| crystal | symmetry | case | method | remark | ¹¹⁵In hyperfine A-tensor eigenvalue with the smallest absolute value [MHz] | A(¹¹⁵In) principal value (second largest in magnitude) [MHz] | largest-magnitude principal value of the ¹¹⁵In hyperfine tensor [MHz] |
|---|---|---|---|---|---|---|---|
| bixbyite In2O3 | Ia-3 | N on O's site, charge +2, spin 1/2, about C1 symmetry, nucleus: In with 5 O at 2.11 to 2.23 Å and 1 N at 2.32 Å, 2.32 Å from the atom with the most spin | HSE | the isotropic part lacks core polarization | -94.5 | -101 | -103 |